r²SCAN gives ScZr2Ga (P4/mmm) a single-crystal elastic constant C11 of 129 GPa, a single-crystal elastic constant C12 of 75.4 GPa, a single-crystal elastic constant C13 of 61.6 GPa, a single-crystal elastic constant C33 of 120 GPa, a single-crystal elastic constant C44 of 60.7 GPa and a single-crystal elastic constant C66 of 44.6 GPa. r²SCAN+rVV10 gives monoclinic CH6N8O5 (P21/m) a single-crystal elastic constant C11 of 60.3 GPa, a single-crystal elastic constant C12 of 2.8 GPa, a single-crystal elastic constant C13 of 28.7 GPa, a single-crystal elastic constant C22 of 27.8 GPa, a single-crystal elastic constant C23 of 4.5 GPa and a single-crystal elastic constant C33 of 61.7 GPa. r²SCAN predicts that monoclinic Ba2Pt2In3Sn (Cm) has a single-crystal elastic constant C44 of 46.1 GPa, a single-crystal elastic constant C55 of 20.2 GPa, a single-crystal elastic constant C66 of 19.5 GPa, a single-crystal elastic constant C15 of 1.2 GPa, a single-crystal elastic constant C25 of 0.8 GPa and a single-crystal elastic constant C35 of -1.7 GPa. r²SCAN gives triclinic Hf2ON2 (P1) a single-crystal elastic constant C44 of 111 GPa, a single-crystal elastic constant C55 of 106 GPa, a single-crystal elastic constant C66 of 106 GPa, a single-crystal elastic constant C14 of -2.3 GPa, a single-crystal elastic constant C15 of -2.6 GPa and a single-crystal elastic constant C16 of 0.3 GPa. r²SCAN+rVV10 predicts that GaZr4S8 (R-3m) has a single-crystal elastic constant C11 of 120 GPa, a single-crystal elastic constant C12 of 16.6 GPa, a single-crystal elastic constant C13 of -2.0 GPa, a single-crystal elastic constant C33 of 28.2 GPa, a single-crystal elastic constant C44 of 19.0 GPa and a single-crystal elastic constant C14 of -4.9 GPa. r²SCAN predicts that orthorhombic AgBi2RuO8 (Cmmm) has a single-crystal elastic constant C11 of 301 GPa, a single-crystal elastic constant C12 of 12.7 GPa, a single-crystal elastic constant C13 of 141 GPa, a single-crystal elastic constant C22 of 279 GPa, a single-crystal elastic constant C23 of 80.0 GPa and a single-crystal elastic constant C33 of 309 GPa. r²SCAN+rVV10 predicts that CuGa2(SeO3)4 (P21/c) has a single-crystal elastic constant C44 of 22.6 GPa, a single-crystal elastic constant C55 of 21.5 GPa, a single-crystal elastic constant C66 of 14.8 GPa, a single-crystal elastic constant C15 of 0.4 GPa, a single-crystal elastic constant C25 of -7.3 GPa and a single-crystal elastic constant C35 of -6.1 GPa. r²SCAN+rVV10 gives Nb3WS8 (R3m) a single-crystal elastic constant C11 of 197 GPa, a single-crystal elastic constant C12 of 71.2 GPa, a single-crystal elastic constant C13 of 10.5 GPa, a single-crystal elastic constant C33 of 49.7 GPa, a single-crystal elastic constant C44 of 13.1 GPa and a single-crystal elastic constant C14 of 3.1 GPa. r²SCAN predicts that monoclinic Mg3Ag8 (C2/m) has a single-crystal elastic constant C11 of 129 GPa, a single-crystal elastic constant C12 of 77.3 GPa, a single-crystal elastic constant C13 of 56.6 GPa, a single-crystal elastic constant C22 of 104 GPa, a single-crystal elastic constant C23 of 78.1 GPa and a single-crystal elastic constant C33 of 125 GPa. r²SCAN+rVV10 gives monoclinic C7H7IO2 (P21) a single-crystal elastic constant C44 of 10.1 GPa, a single-crystal elastic constant C55 of 6.9 GPa, a single-crystal elastic constant C66 of 7.4 GPa, a single-crystal elastic constant C15 of -0.6 GPa, a single-crystal elastic constant C25 of 3.3 GPa and a single-crystal elastic constant C35 of -3.1 GPa. r²SCAN predicts that tetragonal Mg4RhPt3 (I4/mmm) has a single-crystal elastic constant C11 of 235 GPa, a single-crystal elastic constant C12 of 55.3 GPa, a single-crystal elastic constant C13 of 107 GPa, a single-crystal elastic constant C33 of 201 GPa, a single-crystal elastic constant C44 of 88.2 GPa and a single-crystal elastic constant C66 of 21.1 GPa. r²SCAN gives La4Ni2Ag3 (P2/m) a single-crystal elastic constant C44 of 19.8 GPa, a single-crystal elastic constant C55 of 17.1 GPa, a single-crystal elastic constant C66 of 19.2 GPa, a single-crystal elastic constant C15 of 1.5 GPa, a single-crystal elastic constant C25 of -1.0 GPa and a single-crystal elastic constant C35 of -1.8 GPa. r²SCAN+U gives monoclinic InMoO4 (P21/c) a single-crystal elastic constant C46 of 14.5 GPa. r²SCAN predicts that orthorhombic Ca5YZn6 (Cmmm) has a single-crystal elastic constant C44 of 36.5 GPa, a single-crystal elastic constant C55 of 36.6 GPa and a single-crystal elastic constant C66 of 17.7 GPa. r²SCAN+rVV10 gives monoclinic Y6Si2SbSe3 (C2/m) a single-crystal elastic constant C44 of 71.8 GPa, a single-crystal elastic constant C55 of 41.2 GPa, a single-crystal elastic constant C66 of 39.3 GPa, a single-crystal elastic constant C15 of 14.1 GPa, a single-crystal elastic constant C25 of -7.4 GPa and a single-crystal elastic constant C35 of -5.9 GPa. r²SCAN+U gives monoclinic Co2O(PO4) (C2/c) a single-crystal elastic constant C11 of 251 GPa, a single-crystal elastic constant C12 of 110 GPa, a single-crystal elastic constant C13 of 198 GPa, a single-crystal elastic constant C22 of 184 GPa, a single-crystal elastic constant C23 of 113 GPa and a single-crystal elastic constant C33 of 240 GPa.